When InMo6Se8 Chevrel phase is calculated with r2SCAN meta-GGA, the ε″ (interband, 3 eV) is 14 and the ε″ (interband, 5 eV) is 12.